Computed values

Crystal & Case & Functional & Remark & Stretching force constant between phosphorus and each of its 2 nearest germanium atoms [eV/Å²] & P–Ge stretching force constant for the 3rd nearest Ge atom [eV/Å²] & P–Ge stretching force constant for the 4th nearest Ge atom [eV/Å²] & k$_{stretch}$(P–Ge) for the 5th–6th nearest Ge [eV/Å²] \\
\hline
diamond-cubic Ge & P$_{\mathrm{i}}$, charge -1 & DFT-r2SCAN & rough, as its electronic state depends on the k-points; rough, as an atom is too loosely held to be harmonic; sensitive to a small gap between the defect's levels & 12.0 & 1.2 & 1.1 & 0.5 \\